Calculated properties

otherwise bare anatase TiO2(001) slab carrying 3.1 adsorbed HBr per nm², cell area 1.28 nm² by r2SCAN+rVV10 (remark: a rebuilt layer, which a real surface needn't reach; from a provisional projection; the starting surface has a lower form) -> avg. ICOHP (O–Ti back bonds, intact), before modification, surface O binding 1 added H -7.91 eV, average O-Ti back-bond ICOHP after surface modification (unbroken bonds, surface O with 1 added H) -6.86 eV